DFT results

When oxygen vacancy near the interface of (0001)-oriented GaN with HfO2 (1.9 Å into amorphous HfO2 from interface 2 (N face, (000-1), of GaN), site bonded to 2 Hf) is calculated with HSE (remark: one site in one model; one charge is only metastable; this method missed its lab check), the transition level above valence band of GaN (+1/0) is 3.37 eV, the transition level below conduction band of GaN (+1/0) is -0.16 eV, the transition level above valence band of amorphous HfO2 (+1/0) is 4.15 eV, the transition level below conduction band of amorphous HfO2 (+1/0) is 1.40 eV, the transition level above valence band of GaN (0/-1) is 3.46 eV and the transition level below conduction band of GaN (0/-1) is -0.25 eV.